HSE06 predicts that a neutral P self-interstitial (Pᵢ) in Al₅P₄Sb [I4̄] (40-atom cell) has a computed widest gap near the Fermi level of 0.829 eV, a computed gap between filled and empty levels of 0.829 eV, a net spin moment of the cell of 1 μB and a largest spin moment on one atom of 0.288 μB. r2SCAN+SOC predicts that a neutral Sb-on-Hf antisite (15-fold site) in Hf10PtSb5 [C2] (32-atom cell) has a density of states within about 0.4 eV of the Fermi level of 0.595 states/eV per atom. r2SCAN gives Si on the Sb site (Si_{Sb}) in Ba₂Mg₄Sn₃Sb [P4̄m2] (1 in 4) a lattice constant a of 4.943 Å, a lattice constant c of 11.92 Å, a mean distance from the doped site to its 4 nearest neighbours of 2.771 Å and a change in volume per atom of -1.194 %. TM predicts that a substitutional Nb atom (Nb_{Sn}) in diamond cubic Sn (1 in 32) has a density of states within about 0.4 eV of the Fermi level of 0.251 states/eV per atom. r2SCAN+SOC gives YZn₂Ga₂ [P4/nmm] (remark: doubtful: it includes the strain energy of another functional's geometry) an energy of formation of -0.5 eV/atom. HSE06 predicts that a two-dimensional crystal of U₄O₈BrCl₃ (remark: doubtful: it includes the strain energy of another functional's geometry) has an energy of mixing from UO2Br and UO2Cl as such sheets of 0.082 meV/atom. HSE06 gives the (110) surface of Mg2Y3Au2AgIn [Amm2] (5.8 Å film) (remark: doubtful: it includes the strain energy of another functional's geometry) a surface energy of 1.2 J/m2. rev-vdW-DF2 predicts that a neutral vacancy on the S sublattice (V_{S}) (site 1 of 10) in Nb₄MoS₁₀ [R3m] (45-atom cell) has a density of states within about 0.4 eV of the Fermi level of 0.558 states/eV per atom.